Computed values

We ran r²SCAN on CsSrRhF$_6$ (No. 74) and found that its energy above the ground-state hull is 22 meV per atom, its energy of cohesion is 4.39 eV atom⁻¹ and its density is 4.54 g/cm³.